DFT results

1. Co2Ni5Si14 [C2/m]: r²SCAN shear elastic modulus 88 GPa, Young's modulus E 227 GPa